transition-state theory on PBEsol with r²SCAN+rVV10's prefactor gives an isolated Ir adatom on Mo(110) under 3% biaxial tensile strain (remark: not checked against measurements) a rate per path of hopping in the easiest direction (25 °C) of 0.065 s⁻¹, a rate per path of hopping in the easiest direction (100 °C) of 30 s⁻¹, a rate per path of hopping in the easiest direction (250 °C) of 32000 s⁻¹ and a rate per path of hopping in the easiest direction (400 °C) of 1.5e+06 s⁻¹. transition-state theory on PBEsol with r²SCAN+rVV10's prefactor predicts that a single Mo adatom on the Ta(110) surface whose outermost layer is one-quarter Zn (remark: not checked against measurements; the added element's arrangement is assumed) has a rate per path of hopping in the easiest direction (25 °C) of 4.1e-09 s⁻¹, a rate per path of hopping in the easiest direction (100 °C) of 7.5e-05 s⁻¹, a rate per path of hopping in the easiest direction (250 °C) of 5.5 s⁻¹ and a rate per path of hopping in the easiest direction (400 °C) of 2700 s⁻¹.